Simulation summary

r²SCAN+rVV10 gives ZnCoS2 (space group I-42d) a magnetization M of 0.00 Bohr magnetons per atom.

r2SCAN predicts that the orthorhombic ZnMgTe2(110) surface (space group Pna2_1) has an IP of 5.92 eV.

r²SCAN+U predicts that monoclinic Fe3O2F5 (space group Cc) has a ΔEf of -2.30 eV/atom.

r2SCAN predicts that orthorhombic Sc2CaO4 (space group Cmcm) has a shear modulus of 90 GPa and a Young's modulus (Y) of 228 GPa.

r2SCAN predicts that rhombohedral Tc3Zr5La8O28 (space group R-3m) has a max. atomic moment of 1.74 μ_B, a saturation magnetic polarisation Js of 0.00 T and an energy by which FM order is favored over the best competing order of -38 meV per magnetic atom.

r2SCAN predicts that Er2Al3N5 (space group P2/m) (remark: 4f moments left out) has a magnetization M of 0.00 Bohr magnetons per atom.

r²SCAN+U+rVV10 gives hexagonal InFeO3 a max. atomic moment of 3.83 μ_B, a saturation magnetic polarisation Js of 0.00 T and an energy by which FM order is favored over the best competing order of -194 meV per magnetic atom.

r2SCAN gives monoclinic Bi4Sn3Ba3 (space group P2_1/m) a mean atomic volume of 38.2 Å^3/atom.

HSE06 predicts that O'3-NaNiO2 (space group C2/m) has a calculated Eg^dir of 2.38 eV.

r2SCAN gives the hexagonal IrCo(10-11) surface (space group P-6m2) a γ_surf of 2.59 J/m^2.

r2SCAN predicts that the monoclinic TaMn2Ba4SbO11F(11-1) surface (space group Cm) has a γ_surf of 0.90 J/m^2.

PBEsol predicts that tetragonal ZnPdV2 (space group P4/mmm) has a mean atomic volume of 13.3 Å^3/atom.

r2SCAN gives NiPd2 (space group P-3m1) a mean atomic volume of 13.8 Å^3/atom.

r2SCAN gives orthorhombic FeNdO3 (space group Pnma) a shear modulus of 82 GPa and a Young's modulus (Y) of 215 GPa.

LAK gives hexagonal CaLiP (space group P6_3/mmc) a ΔEf of -1.13 eV/atom.

PBEsol predicts that tetragonal PdLa2Ge2 (space group I4_1md) has a mean atomic volume of 23.8 Å^3/atom.